When N interstitial near the amorphous HfO<sub>2</sub>/amorphous InGaZn<sub>4</sub>O<sub>7</sub> interface (0.6 Å into the amorphous HfO2 from interface 2, bonded to 3 O at charge +5, bonded to 1 Hf + 1 In + 1 O + 1 Zn at charge -1) is calculated with r2SCAN meta-GGA (remark: one site in one model; includes a wider rearrangement of the stack; not converged with the cell's size; its depth differs with its charge; the same calculation in HSE06 missed its lab check), the effective correlation energy U for defect charge q = +4 is 0.13 eV, the effective correlation energy U for defect charge q = +3 is 0.51 eV and the effective correlation energy U for defect charge q = +2 is 0.41 eV.

We ran r2SCAN on HSE06 geometries on Mg on Si's site next to P on Si's site in 4H-SiC (P63mc) (4H polytype, charge 0, spin 1/2, on the quasi-cubic site of Si and the quasi-cubic site of Si, about C1 symmetry, nucleus: C with 3 Si at 1.85 to 1.87 Å and 1 Mg at 2.19 Å, with the most spin) (remark: in a test radical the isotropic part was over 25% off the all-electron value) and found that its isotropic ¹³C hyperfine coupling constant is 79.0 MHz and its ¹³C anisotropic hyperfine parameter b (A∥ = a + 2b) is 49.4 MHz.

We ran HSE06 hybrid DFT on Li on Hf's site in HfZrO4 (Cmmm) (remark: this charge state isn't settled) and found that its d<sub>min</sub>(Li–O), q = +1 is 1.87 angstrom, its distance of the Li atom from the lattice site, charge +1 is 0.70 angstrom, its d<sub>min</sub>(Li–O), q = 0 is 1.87 angstrom, its distance of the Li atom from the lattice site, charge 0 is 0.53 angstrom, its d<sub>min</sub>(Li–O), q = -3 is 2.15 angstrom and its distance of the Li atom from the lattice site, charge -3 is 0.07 angstrom.

We ran HSE06-D3(BJ)//r2SCAN+rVV10 on the reaction O-InMe(dmp)* + O3 → O-In(dmp)(OOOMe)* (oxidant's insertion; following O-H* + InMe2(dmp) → O-InMe(dmp)* + CH4; the grafted In is bonded to one O of the surface; dmp = 3-dimethylaminopropyl) on OH-terminated α-cristobalite SiO<sub>2</sub>(101), 4.9 single SiOH/nm² (1.63 nm² surface cell) (remark: not checked against measurements) and found that its reaction energy with the separated reactants as the zero of energy, to the product is -2.98 eV.

We ran HISS + transition-state theory with a kT/h prefactor on an O vacancy near the interface of HfO2 on GaN(0001) (0.8 Å into the amorphous HfO2 from interface 1, the Ga face, (0001), of GaN against HfO2, total charge +2, reaction: H in the O vacancy + H on a nearby anion → the vacancy + H2) (remark: one path at one site in one model; may include a change elsewhere in the stack; the reactants have a lower arrangement; not checked against measurements) and found that its log₁₀ of the forward reaction rate (s⁻¹) including zero-point energy at 125 °C is -4.1 and its log₁₀ of the forward reaction rate (s⁻¹) including zero-point energy at 400 °C is 3.1.

We ran HSE06 ΔSCF on r2SCAN+rVV10 geometries on a surface Hf atom (bonded to 3 O, 4 F and H; 2.2 Å below the adsorbate-free surface's top heavy atom) beside intact adsorbed trisilylamine on fluorinated (-111) face of monoclinic-phase HfO<sub>2</sub> carrying 18.3 fluorine atoms per square nanometer (adsorbed at an areal density of 0.76/nm²) (remark: its lab check passed, but had no case like this; the surface is metastable, as it has a lower form; a bond of the surface opens; less sure, as electrons probably drifted into a level that the hole pulls down; less sure for a transition metal in a compound) and found that its Hf 4f7/2 binding energy shift relative to the substrate peak is 0.83 eV.

We ran RPBE on r2SCAN geometries on the recoil ejection of SiI from the surface of Si(100)-(2×1), with one H on each dimer atom, then modified (H replaced by I: 1.7 per nm²) (kick along the outward normal to the group SiI as a whole, which has 3 Si-Si bonds to the surface and whose Si lies 2.28 Å below the highest atom, 1.18 nm² cell at 0 K) (remark: the same calculation in r2SCAN missed its lab check on differences between elements' cohesive energies) and found that its energy cost of removing a neutral SiI group with both fragment and surface held rigid is 5.64 eV.

We ran r2SCAN meta-GGA on the (Ca<sub>Al</sub>–Ca<sub>Al</sub>) defect complex in sapphire (alumina) (most stable configuration of each charge state) (remark: the pair may not be bound; not checked against measurements) and found that its transition level ε(-1/-2) measured from the VBM is 1.24 eV, its pressure coefficient of ε(-1/-2) − E<sub>V</sub> is 9 meV/GPa and its linear pressure coefficient of E<sub>CBM</sub> − ε(-1/-2) is 41 meV/GPa.

When Rh(C<sub>2</sub>H<sub>4</sub>)(acac) + H<sub>2</sub>S → RhH(C<sub>2</sub>H<sub>4</sub>)(acac)(SH) (gas phase, oxidative addition) (acac: acetylacetonate) is calculated with PW6B95-D3(BJ)//ωB97X-D3(BJ) (remark: the same calculation in ωB97M-V missed its lab check on transition metals' reaction enthalpies), the reaction enthalpy ΔH<sub>r</sub> (298 K) is -99.0 kJ mol⁻¹.

We ran r2SCAN meta-GGA on Ca diffusion in bulk fcc Rh (remark: this method missed its lab check) and found that its E<sub>a</sub> (diffusion, incl. any defect formation) is 3.16 eV.

When an extra hydrogen atom in an interstitial position near the SiO<sub>2</sub>/SiC(1-100) boundary (4H polytype) (1.8 Å from interface 2 in a-SiO<sub>2</sub>, bonded to 1 O for q = +1 and to 1 O for q = -1) is calculated with TASK (remark: one site in one model; involves a charge that breaks a bond of the interface's own; the H stays a proton, with its electrons on the stack's own atoms; the same calculation in HSE06 missed its lab check), the E<sub>t</sub> − E<sub>v</sub> (+1/0), 4H-SiC is 0.17 eV and the E<sub>t</sub> − E<sub>v</sub> (0/-1), 4H-SiC is 1.05 eV.

We ran r2SCAN meta-GGA on an Cu atom replacing Ni at the coincident-lattice interface between orthorhombic Pnma NiSi(010) and TaN(0001) of WC structure type with Ta termination (substitutional at the most loosely packed Ni site, 1.42 nm² per solute, 5:19 supercell matching, rotation 7.4°, in-plane strain in TaN of 3.5% and -3%) (remark: not checked against measurements; an idealized interface, with no sites tried inside the TaN) and found that its energy change on moving the solute from a substitutional site in bulk NiSi to the segregation site is -0.70 eV.

We ran HSE06 on r2SCAN geometries on an O atom (bonded to 2 In and 2 Ga at 1.88 to 2.29 Å) in amorphous oxide with a metal composition of In:Ga:Zn = 3:2:1 (defect-free quenched configuration #7) (remark: such values missed their lab check; a learned potential made the glass) and found that its ¹⁷O quadrupolar coupling constant C_Q is 3.38 MHz.

We ran r2SCAN meta-GGA on cleavage through a sheet of Al on Cu sites in the (111) plane of Cu (Fm-3m) (18.09 Al per nm² or 1 per primitive cell of the plane, neutral cell, cut between atomic planes 2.06 Å apart) (remark: not checked against measurements) and found that its W<sub>sep</sub>(with Al) − W<sub>sep</sub>(pure) per Al atom for rigid cleavage is -0.22 eV, its theoretical cohesive strength for rigid-block separation is 20.8 GPa and its relative change in maximum cleavage stress compared with the pristine crystal is -6.2 %.

We ran HSE06 hybrid DFT on the point defect K<sub>Ga</sub> in beta-gallium oxide (C2/m) (charge +2, spin 2, on the Ga site with 4 O at a mean 1.84 Å, about C1 symmetry, nucleus: O with 2 Ga at 1.85 to 1.87 Å and 1 K at 2.29 Å, 3.77 Å from the atom with the most spin) (remark: a lower, rearranged state exists; the ground state is unsure; the sign means little, as η is near 1) and found that its nuclear quadrupole coupling constant of ¹⁷O is 10.2 MHz and its η<sub>Q</sub> is 0.91.

When a short-circuited Ru(0001)/ZrO<sub>2</sub>(111)/Ru(0001) capacitor with a polar Pca2_1 film (6 cation planes thick, hcp Ru strained to fit the film, abrupt single-domain model, polarization counted from cubic fluorite, with 1/2 O removed for each outermost cation at its top interface, polarized away from the top interface, planes counted from the interface that the polarization points away from) is calculated with r2SCAN+rVV10 (remark: not checked against measurements), the layer-averaged cation Bader charge (cation layer 1) is 2.40 e, the layer-averaged cation Bader charge (cation layer 2) is 2.68 e, the layer-averaged cation Bader charge (cation layer 3) is 2.68 e, the layer-averaged cation Bader charge (cation layer 4) is 2.68 e, the layer-averaged cation Bader charge (cation layer 5) is 2.68 e and the layer-averaged cation Bader charge (cation layer 6) is 2.51 e.

When Sc- and W-codoped o-Hf<sub>0.5</sub>Zr<sub>0.5</sub>O<sub>2</sub> (Pca2₁), Sc at 12.5% and W at 6.25% of the cation sublattice (fully relaxed, one Hf<sub>13</sub>Zr<sub>13</sub>Sc<sub>4</sub>W<sub>2</sub>O<sub>64</sub> special quasirandom structure (SQS), single-domain, x_1 along the long axis and x_3 along P, with P referenced to fluorite) is calculated with r2SCAN+rVV10 (remark: not checked against measurements), the piezoelectric coefficient e<sub>33</sub> is -1.74 C m⁻², the piezoelectric coefficient e<sub>31</sub> is -2.28 C m⁻², the piezoelectric coefficient e<sub>32</sub> is -1.86 C m⁻², the piezoelectric coefficient e<sub>15</sub> is -0.40 C m⁻² and the piezoelectric coefficient e<sub>24</sub> is 0.61 C m⁻².

When an O atom (neighbours Zn at 1.84 Å (which has 4 O), Zn at 1.88 Å (4 O), Zn at 1.89 Å (4 O); 3.46 Å from the defect) at an O vacancy holding one H (charge -1; as H on metal; the missing O was bonded to 4 Zn; nearest metals Zn at 1.6 Å, Zn at 1.8 Å, Zn at 2.1 Å, Zn at 2.3 Å and Zn at 3.1 Å) in amorphous Ga-Zn oxide (Ga:Zn = 1:5) is calculated with r2SCAN meta-GGA (remark: not checked against measurements; a learned potential made the glass; it may ionize in a larger cell; metals trap two of the electrons, and in HSE06 such forms are almost never as stable as charge +1; without the cell's charged background, about 0.2 eV higher per unit of positive charge; with the core hole its sign may differ), the initial-state contribution to the O 1s binding energy shift from the average over O atoms in the defect-free film is -0.70 eV and the initial-state ΔBE(O 1s) vs. the same atom without the defect is -0.61 eV.

When a 6-layer stack of MoS2 in AbA CaC AbA BcB AbA BcB stacking (sites lettered from the bottom, anions in capitals) is calculated with DFT-LDA (remark: not checked against measurements), the lattice constant (fixed at the monolayer value) is 3.120 angstrom, the ΔV (top vacuum − bottom vacuum) is -83.0 mV and the perpendicular 2D polarization P<sub>⊥</sub> (positive from bottom to top) is -0.735 pC/m.

When the reaction Si-CH3 + HBr → Si-Br + CH4 of one molecule with one Si-CH3 bond in Si<sub>22</sub>C<sub>22</sub>O<sub>33</sub>H<sub>66</sub> supercell representing low-k OSG (SiCOH) with one terminal methyl per Si (a single 1.85 Å bond, picked for its low product energy, between the attacked Si (bound to 2 O, 2 C) and the leaving C (bound to 3 H, 1 Si, angles to the bond 111°, 111°, 112°)) is calculated with rev-vdW-DF2 on r2SCAN+rVV10 geometries (remark: barely checked against measurements; the glass is a bond-switching model; probably about 0.2 eV too low, to judge by coupled cluster on molecules), the transition state energy E<sub>TS</sub> (referenced to the free gas and pristine glass) is 1.10 eV and the activation energy relative to the molecule's lowest-energy state next to the bond is 1.40 eV.

When a Ga atom (bonded to 4 O at 1.84 to 1.89 Å) in amorphous In-Ga-Zn oxide (In:Ga:Zn = 10:1:1) (defect-free, quenched sample 5) is calculated with r2SCAN meta-GGA (remark: such values missed their lab check; a learned potential made the glass), the quadrupole interaction constant C_Q of the ⁷¹Ga nucleus is -15.9 MHz and the asymmetry parameter η of the electric field gradient tensor is 0.13.

We ran RPBE ΔSCF on r2SCAN+rVV10 geometries on a surface Co atom (bonded to 9 Co, and to S of the adsorbate; 0.1 Å above the adsorbate-free surface's top heavy atom; one of 2 alike) beside intact adsorbed PhSH on clean Co(0001) (adsorbed at an areal density of 1.19/nm²) (remark: its lab check passed, but had no case like this; at best metastable, as a reacted form is lower; about the mean of a spin-split line) and found that its Co 2p3/2 binding energy shift relative to the substrate peak is -0.12 eV.

When an O atom (bonded to 4 In; 2.72 Å from the defect) at interstitial H (charge +1; as a hydroxyl; nearest metals In at 2.5 Å, In at 2.5 Å, Ga at 2.5 Å, Ga at 2.5 Å and In at 2.9 Å) in amorphous oxide with a metal composition of In:Ga:Zn = 2:1:1 is calculated with r2SCAN meta-GGA (remark: not checked against measurements; a learned potential made the glass; without the cell's charged background, about 0.2 eV higher per unit of positive charge; with the core hole its sign may differ), the initial-state contribution to the O 1s binding energy shift from the average over O atoms in the defect-free film is -0.09 eV and the initial-state ΔBE(O 1s) vs. the same atom without the defect is 0.06 eV.

We ran r2SCAN+rVV10 on NH<sub>2</sub> on the AlN(10-10) surface, terminated by F on the outermost Al and H on the outermost N, one per atom (non-dissociative adsorption, θ = 1.08 nm⁻²) (remark: not checked against measurements) and found that its adsorbate binding energy E<sub>b</sub> (more negative = stronger binding) is -0.58 eV.